First-principles data

intermetallic Zr₂Fe₂Ga in C2/m, monoclinic
functional: HISS
volume: 16 Å³/atom